According to r²SCAN, Cu<sub>11</sub>Ni<sub>70</sub>Ta<sub>19</sub> metallic glass (remark: a learned potential made the glass) has a density of 11.41 g/cc, an average CN of 12.2, a mean nearest-neighbour bond distance of 2.562 Å and a formation energy per atom of -0.0756 eV per atom. According to r2SCAN+rVV10, a-Si<sub>0.46</sub>Ge<sub>0.22</sub>Al<sub>0.16</sub>Zr<sub>0.16</sub>O<sub>1.92</sub> (remark: a learned potential made the glass) has a density of 3.054 g/cc, a modulus of elasticity in tension of 61.4 GPa, an average cation coordination of 4.23, a mean nearest-neighbour bond distance of 1.750 Å and a formation energy per atom of -2.78 eV per atom. At the a learned potential level, a-La<sub>0.39</sub>Si<sub>0.39</sub>Ta<sub>0.22</sub>O<sub>x</sub>N<sub>y</sub> (N/(N+O) = 0.23) shows a density of 5.575 g/cc, a total atomic number density of 69.31 atoms/nm³ and a mean coordination of the cations of 5.647. According to r2SCAN+rVV10, a-Al<sub>0.76</sub>Zr<sub>0.19</sub>Ti<sub>0.05</sub>O<sub>1.62</sub> (remark: a learned potential made the glass) has a density of 3.765 g/cc, a modulus of elasticity in tension of 153 GPa, an average cation coordination of 5.01, a mean nearest-neighbour bond distance of 1.895 Å and a formation energy per atom of -3.32 eV per atom. At the r2SCAN+rVV10 level, a-Ga<sub>0.49</sub>Sn<sub>0.27</sub>In<sub>0.17</sub>Zn<sub>0.07</sub>O<sub>1.6</sub> (remark: a learned potential made the glass) shows a density of 6.015 g/cc, a modulus of elasticity in tension of 123 GPa, an average cation coordination of 5.18, a mean nearest-neighbour bond distance of 2.007 Å and a formation energy per atom of -1.87 eV per atom. At the r²SCAN level, B<sub>16</sub>Fe<sub>79</sub>Zr<sub>5</sub> metallic glass (remark: a learned potential made the glass) shows a density of 7.362 g/cc, a mean nearest-neighbour bond distance of 2.520 Å and a formation energy per atom of 0.0304 eV per atom. At the r2SCAN+rVV10 level, amorphous Ti76Nb15Ta9 oxide (remark: a learned potential made the glass) shows a density of 4.585 g/cc, a modulus of elasticity in tension of 133 GPa, an average cation coordination of 5.77, a mean nearest-neighbour bond distance of 1.956 Å and a formation energy per atom of -3.19 eV per atom. At the r2SCAN+rVV10 level, a-Ge<sub>21</sub>Se<sub>54</sub>Si<sub>25</sub> (remark: a learned potential made the glass) shows a density of 3.821 g/cc, a modulus of elasticity in tension of 24.1 GPa, an average CN of 2.91, a mean nearest-neighbour bond distance of 2.382 Å and a formation energy per atom of -0.239 eV per atom.